First-principles data

Crystal, Case, Method, Wiberg bond order from V to the ligand's sulfuryl O, Wiberg bond index between vanadium and the oxo oxygen, Minimum V–water Wiberg bond order, Highest WBI among the V–H2O bonds
aqueous-phase [VO(SO₄)(H₂O)₄], "distorted octahedral, doublet, ligand bound by 1 sulfuryl O; ligand, in any protonation state: sulfate", ωB97M-V/SMD//B3LYP-D4 with no outer waters, 0.49, 2.11, 0.17, 0.37